DFT results

Q: What does DFT (r2SCAN) give for ZrTi4N5 (I4/m)?
A: The ΔHf is -1.94 eV per atom.

Q: What does DFT (PBE) give for ZrCs2F4I2 (P4/mmm)?
A: The ΔHf is -2.33 eV per atom.

Task: estimate the PBE+D4 result for Cu6S2HCl (C2) (remark: doubtful: it includes the strain energy of another functional's geometry).
Answer: ΔHf -0.13 eV per atom

Task: estimate the PET-OMAD-S (machine-learned potential) result for GaSc5N6 (P-6m2).
Answer: ΔHf -1.67 eV per atom